First-principles data

| Crystal | Symmetry | System | Method | Result |
|---|---|---|---|---|
| Ga2Al2SiO8 | C2/m | -0.8% biaxial strain in the (001) plane | PBE | longest Al–X distance (X = first-shell neighbor) 2.006 angstrom; (001) out-of-plane strain 0.489 % |
| Al2In2BiAs2Sb | Pmm2 | -2% uniaxial strain along [010] | PBE | longest Al–X distance (X = first-shell neighbor) 2.740 angstrom; mean ε_trans 0.591 % |